We ran r²SCAN with HSE06 band edges on a native boron interstitial in calcite-type ScBO3 and found that its (+3/+1) defect level above the top of the valence band is 3.74 eV and its (+3/+1) defect level below the bottom of the conduction band is 2.55 eV.
We ran r²SCAN with HSE06 band edges on Fe on Sr's site in BaSrO2 (R-3m) and found that its (+4/+3) defect level above the top of the valence band is 0.19 eV and its (+3/+2) defect level above the top of the valence band is 0.58 eV.
We ran DFT-HSE06 on an oxygen-on-arsenic substitution in As2 Cu1 Ga3 Te2 (P-4m2) and found that its (+1/-1) defect level above the top of the valence band is 0.34 eV and its (+1/-1) defect level below the bottom of the conduction band is 0.59 eV.
When the oxygen vacancy in AgVO3·H2O (Pnma) (4c site (0.45, 0.25, 0.84)) is calculated with DD-RSH-CAM, the (+2/+1) defect level above the top of the valence band is 1.21 eV.
We ran r²SCAN with HSE06 band edges on Mn on V's site in Ba3(VO)2(PO4)4 (P-1) (remark: further charges may be stable) and found that its (+2/0) defect level above the top of the valence band is 0.20 eV, its (+2/0) defect level below the bottom of the conduction band is 3.02 eV, its (0/-1) defect level above the top of the valence band is 1.87 eV and its (0/-1) defect level below the bottom of the conduction band is 1.35 eV.
When a manganese-on-yttrium substitution in Al7 N8 Y1 (Cm) is calculated with r²SCAN with HSE06 band edges (remark: Its formation energy is below zero at every Fermi level, so either the crystal takes up this defect in bulk, or a competing phase that would limit it isn't listed), the (+1/0) defect level above the top of the valence band is 1.92 eV, the (+1/0) defect level below the bottom of the conduction band is 2.61 eV, the (0/-1) defect level above the top of the valence band is 2.55 eV and the (0/-1) defect level below the bottom of the conduction band is 1.98 eV.
We ran DFT-HSE06 on V on W's site in W2SeS3 (Pm) (site 1b at 0.49 0.5 1.0) and found that its (0/-1) defect level above the top of the valence band is 0.10 eV and its (0/-1) defect level below the bottom of the conduction band is 1.44 eV.
When a lead-on-bismuth substitution in Bi2 S2 Te1 (R3m) (3a (0, 0, 0.21)) is calculated with DD-RSH-CAM, the (+3/-1) defect level above the top of the valence band is 0.23 eV and the (+3/-1) defect level below the bottom of the conduction band is 0.85 eV.
When hydrogen in an interstitial position in Ga4 Ge1 Sb2 Te1 (I-42m) is calculated with DFT-HSE06, the (+1/-1) defect level above the top of the valence band is 0.52 eV and the (+1/-1) defect level below the bottom of the conduction band is 0.39 eV.
When the oxygen vacancy paired with the oxygen vacancy in theta-Al2O3 is calculated with DFT-r2SCAN (remark: v_O–v_O(+4) is lower with its parts further apart; v_O–v_O(+4) may not be converged), the (+4/+2) defect level above the top of the valence band is 1.56 eV.
When a niobium-on-tungsten substitution in Cu1 O8 W2 Y1 (P-1) is calculated with r²SCAN with HSE06 band edges (remark: further charges may be stable), the (0/-1) defect level above the top of the valence band is 0.71 eV and the (0/-1) defect level below the bottom of the conduction band is 1.66 eV.
When a native oxygen interstitial in cubic La2O3 is calculated with r²SCAN with HSE06 band edges, the (+2/+1) defect level above the top of the valence band is 0.10 eV.
When interstitial Zr in cubic BaZrO3 (Pm-3m) is calculated with r²SCAN with HSE06 band edges, the (+3/+2) defect level above the top of the valence band is 3.96 eV, the (+3/+2) defect level below the bottom of the conduction band is 0.73 eV, the (+2/0) defect level above the top of the valence band is 4.00 eV and the (+2/0) defect level below the bottom of the conduction band is 0.69 eV.
When a tungsten-on-niobium substitution in tetragonal YNbO4 (I4_1/a) is calculated with DFT-HSE06, the (0/-1) defect level above the top of the valence band is 4.72 eV and the (0/-1) defect level below the bottom of the conduction band is 0.73 eV.
When tungsten on the yttrium site in O6 W1 Y2 (P2_12_12_1) (4a (0.02, 0.1, 0.47)) is calculated with r²SCAN with HSE06 band edges, the (+3/+2) defect level above the top of the valence band is 3.39 eV, the (+3/+2) defect level below the bottom of the conduction band is 1.60 eV, the (+2/+1) defect level above the top of the valence band is 3.72 eV, the (+2/+1) defect level below the bottom of the conduction band is 1.26 eV, the (+1/0) defect level above the top of the valence band is 4.05 eV and the (+1/0) defect level below the bottom of the conduction band is 0.94 eV.
We ran DD-RSH-CAM on a native aluminum interstitial in Al1 As1 and found that its (+3/+1) defect level above the top of the valence band is 0.99 eV and its (+3/+1) defect level below the bottom of the conduction band is 1.26 eV.
When a palladium-on-titanium substitution in a-TiO2 (mean of the individual site values) is calculated with DFT-r2SCAN (remark: the same calculation in HSE06 failed its lab check; a learned potential made the glass), the (-2/-4) defect level above the top of the valence band is 2.75 eV.
When hydrogen in an interstitial position in Ge1 Rh1 Te3 (R-3) is calculated with DD-RSH-CAM, the (+1/0) defect level above the top of the valence band is 0.13 eV, the (+1/0) defect level below the bottom of the conduction band is 0.39 eV, the (0/-1) defect level above the top of the valence band is 0.28 eV and the (0/-1) defect level below the bottom of the conduction band is 0.24 eV.
We ran DFT-HSE06 on hydrogen in an interstitial position in 3R-WS2 (R3m) and found that its (+1/0) defect level above the top of the valence band is 1.21 eV, its (+1/0) defect level below the bottom of the conduction band is 0.40 eV, its (0/-1) defect level above the top of the valence band is 1.36 eV and its (0/-1) defect level below the bottom of the conduction band is 0.25 eV.
When a native oxygen interstitial in F1 O2 Sb1 (Cc) is calculated with r²SCAN with HSE06 band edges, the (0/-2) defect level above the top of the valence band is 2.54 eV and the (0/-2) defect level below the bottom of the conduction band is 0.69 eV.
We ran DFT-HSE06 on Ti vacancy in Y4Ti3GeO14 (R-3m) and found that its (+4/+3) defect level above the top of the valence band is 0.79 eV.
We ran r²SCAN with HSE06 band edges on the nitrogen vacancy in Mo1 N3 Sr1 (P1) (1a (0.65, 0.38, 0.68)) (remark: further charges may be stable) and found that its (+2/+1) defect level above the top of the valence band is 0.28 eV and its (+2/+1) defect level below the bottom of the conduction band is 1.15 eV.
When a niobium-on-titanium substitution in O4 Sn2 Ti1 (P4_2/mbc) is calculated with r²SCAN with HSE06 band edges, the (+1/0) defect level above the top of the valence band is 1.50 eV, the (+1/0) defect level below the bottom of the conduction band is 0.45 eV and the (0/-1) defect level below the bottom of the conduction band is 0.24 eV.
We ran DFT-HSE06 on the phosphorus vacancy in Ag1 Bi1 P2 Se6 (R-3) (6c site (0, 0, 0.22)) (remark: further charges may be stable) and found that its (+1/-1) defect level above the top of the valence band is 0.95 eV, its (+1/-1) defect level below the bottom of the conduction band is 1.10 eV, its (-1/-3) defect level above the top of the valence band is 1.52 eV and its (-1/-3) defect level below the bottom of the conduction band is 0.52 eV.
We ran DD-RSH-CAM on a nitrogen-on-arsenic substitution in As2 Ir1 Rh1 Ti2 (Pm) (on the 1b lattice site at 0.12, 0.5, 0.88) and found that its (0/-1) defect level above the top of the valence band is 0.37 eV.
We ran DFT-HSE06 on arsenic at a substitutional site paired with phosphorus at a substitutional site in cubic diamond (C) and found that its (+2/+1) defect level above the top of the valence band is 3.06 eV and its (+2/+1) defect level below the bottom of the conduction band is 2.25 eV.
When tungsten in an interstitial position in Si is calculated with DFT-HSE06, the (+1/0) defect level above the top of the valence band is 0.42 eV and the (+1/0) defect level below the bottom of the conduction band is 0.73 eV. Experimentally, Si (Fd-3m) has a defect level above the valence band of 0.4 eV (for W, donor, interstitial W, DLTS) and a defect level above the valence band of 0.4 eV (for W, donor, probably interstitial).
When a cobalt-on-silicon substitution in a-SiN1.333 (mean of the individual site values) is calculated with DFT-r2SCAN (remark: the same calculation in HSE06 failed its lab check in oxides; a learned potential made the glass), the (0/-1) defect level above the top of the valence band is 0.35 eV, the (-1/-2) defect level above the top of the valence band is 1.47 eV and the (-2/-3) defect level above the top of the valence band is 3.17 eV.
We ran DFT-HSE06 on interstitial H in cubic antiperovskite Ca3GeO (Pm-3m) (remark: further charges may be stable) and found that its (+1/-1) defect level above the top of the valence band is 0.41 eV and its (+1/-1) defect level below the bottom of the conduction band is 0.07 eV.
We ran r²SCAN with HSE06 band edges on hafnium on the germanium site in Ge1 Hf3 O8 (I-42m) (remark: further charges may be stable) and found that its (+2/0) defect level above the top of the valence band is 0.56 eV and its (+2/0) defect level below the bottom of the conduction band is 5.82 eV.
When a selenium-on-phosphorus substitution in monoclinic GeP (4i position, fractional coordinates 0.04, 0, 0.33) is calculated with DFT-HSE06 (remark: further charges may be stable), the (+1/-1) defect level above the top of the valence band is 0.85 eV and the (+1/-1) defect level below the bottom of the conduction band is 0.27 eV.
We ran r²SCAN with HSE06 band edges on interstitial Al in GaAlP2 (R3m) (remark: further charges may be stable) and found that its (+3/+1) defect level above the top of the valence band is 0.75 eV and its (+3/+1) defect level below the bottom of the conduction band is 1.51 eV.